At the GGA-PBEsol level, a neutral vacant Pb site in MgPbO2 [#129] (supercell of 32 atoms) shows an average outward relaxation of the first-neighbor shell around the defect of 0.242 Å and a largest displacement of a host atom of 0.243 Å.

At the PBE+D3(BJ) level, a Bi-on-Se substitution (site 3 of 6) in Pt4SSe6Te [#156] (on 1 of 24 sublattice sites) shows an energy of substitution of 0.35 eV.

According to GGA-PBE, WGeSi [#107] has a lattice parameter a of 3.287 Å and a lattice parameter c of 8.084 Å.

At the DFT-LDA level, fluorite-type platinum dialuminide [#225] shows a computed energy band gap of 0.00 eV. Experiment gives PtAl2 (Fm-3m) a band gap of 0 eV (a metal, no gap).

According to r²SCAN, the (010) surface of La3SiI5 [P-1] (8.7 Å film) has a surface energy γ of 0.09 J m⁻².

At the GGA-PBEsol level, a neutral Ga-on-Au antisite in AuInGa [F-43m] (24-atom cell) shows an electronic density of states near the Fermi level (within about 0.4 eV) of 0.326 states/eV per atom.

At the PET-MAD-S 1.6+D3(BJ) (machine-learned potential) level, RbNa3H4 [#221] (remark: doubtful: the cell and its end members may not have kept one structure) shows an energy of mixing ΔE_mix (reference states: NaH and RbH, both in space group Fm-3m) of 115.5 meV atom⁻¹.

According to GGA-PBE, Ti substituting for In in YInN2 [P4/mmm] (1 in 8) (remark: doubtful) has an electronic density of states near the Fermi level (within about 0.4 eV) of 0.082 states/eV per atom.

At the PBE+D3(BJ) level, SnCuO2 [P4mm] shows a lattice parameter a of 3.847 Å, a lattice parameter c of 4.131 Å, a mass per unit volume of 5.818 g/cm^3, a mean nearest-neighbor separation of 2.032 Å and an average interlayer distance d of 4.131 Å.

At the GGA-PBEsol level, Al4As3Sb [Pmm2] (remark: doubtful) shows a hole effective mass (harmonic mean over directions) of 0.358 m_0.

According to GGA-PBE, MgCdZn2O4 [#6] has a lattice parameter a of 4.728 Å, a b-axis length of 3.341 Å, a lattice parameter c of 6.741 Å and a lattice angle β of the conventional cell of 90.03 deg.

According to rev-vdW-DF2, a sheet of SnGeSe2 [Pmc21] (2 layers) (remark: doubtful) has a conduction-band effective mass of 0.44 m_0.